Simulation summary

Task: estimate the DD-PBE0 on HSE06 geometries result for Si<sub>Zr</sub>-Ti<sub>Zr</sub> in monoclinic zirconium dioxide [P2<sub>1</sub>/c] (charge -1, spin 1/2, about C1 symmetry).
Answer: net spin on all the O atoms 0.08 electrons, net spin on all the Si atoms 0.00 electrons, net spin on all the Ti atoms 0.90 electrons and net spin on all the Zr atoms 0.02 electrons